Calculations on chlorine pentafluoride (space group Cmc2₁) with PET-OMAD-S+D3(BJ) (machine-learned potential) (remark: doubtful: it relaxed to a cell whose proportions differ from the given one's by over 8%) yield a volume of 15.1 A^3/atom.

With DFT-PBEsol, we obtain for La₂N (lanthanum nitride) (space group P-3m1) a direction-averaged ρλ of 16.32 10⁻¹⁶ Ω m², a basal-plane ρλ of 14.30 10⁻¹⁶ Ω m², a product of resistivity and electron mean free path along the c direction of 22.77 10⁻¹⁶ Ω m² and a ν (Hill average) of 0.375.